DFT results

GaPtSi$_2$ (C2/m) | DFT (r2SCAN) | E$_{form}$: -0.34 eV per atom
N$_2$O$_7$V (P1) | r²SCAN+U+rVV10 | E$_{form}$: -0.93 eV per atom
Ge$_5$Ti (I4/mcm) | DFT (r2SCAN) | E$_{form}$: 0.04 eV per atom
InAlSb2 (P-4m2) | r²SCAN+rVV10 | E$_{form}$: -0.21 eV per atom
Bi$_3$Ca$_6$N$_2$Sc (I4/mmm), NM calculation | r²SCAN+rVV10 | E$_{form}$: -1.26 eV per atom
Cr$_4$CH$_3$ (R$\bar{3}$m) | DFT (r2SCAN) | E$_{form}$: 0.02 eV per atom
Ba3SrTi2Re2O12 (Pn-3m) | DFT (r2SCAN) | E$_{form}$: -2.88 eV per atom
indium monosulfide (Pnnm) | DFT (r2SCAN) | E$_{form}$: -0.70 eV per atom [lab value: formation enthalpy = -32 kcal/mol (298 K)]
strontium lanthanum gallium sulfide (Sr2LaGaS5) (Pnma) | DFT (r2SCAN) | E$_{form}$: -2.03 eV per atom
Al$_2$As$_2$GaLiSe$_2$ (Pmc2$_1$) | DFT (r2SCAN) | E$_{form}$: -0.89 eV per atom
CoFe$_2$MnPt$_4$ (P4/mmm) | DFT (r2SCAN) | E$_{form}$: -0.39 eV per atom
CTa$_2$Zr (P6$_3$/mmc), NM calculation | DFT (r2SCAN) | E$_{form}$: -0.37 eV per atom
MoS$_4$Sb (P$\bar{1}$) | r²SCAN+rVV10 | E$_{form}$: -0.48 eV per atom
AsBMg$_4$Se$_4$ (Cmc2$_1$) | r²SCAN+rVV10 | E$_{form}$: -1.13 eV per atom
Ni2TaSi (Pmc21) | DFT (r2SCAN) | E$_{form}$: -0.52 eV per atom
AsMnNdTe (Pmmn) | r²SCAN+rVV10 | E$_{form}$: -1.20 eV per atom
Zn2WO5 (P-1), no spin | DFT (r2SCAN) | E$_{form}$: -1.95 eV per atom
Al$_2$Mn$_6$Si$_2$Ti$_3$ (R$\bar{3}$m) | DFT-PBEsol | E$_{form}$: -0.43 eV per atom
Bi$_2$HfMnS$_6$ (Pmn2$_1$) | r²SCAN+rVV10 | E$_{form}$: -0.96 eV per atom
P$_5$Ti$_2$V$_3$ (Pmma) | r²SCAN+rVV10 | E$_{form}$: -1.06 eV per atom
Ga$_2$Se$_5$Zn$_2$ (Pm), NM calculation | r²SCAN+rVV10 | E$_{form}$: -0.71 eV per atom
InSi$_2$SrTi (P2$_1$/m) | DFT (r2SCAN) | E$_{form}$: -0.56 eV per atom
B$_2$Ti$_3$ (C2/m) | DFT (r2SCAN) | E$_{form}$: -0.69 eV per atom
MoO$_6$Si$_2$ (C2/m) | r²SCAN+rVV10 | E$_{form}$: -2.65 eV per atom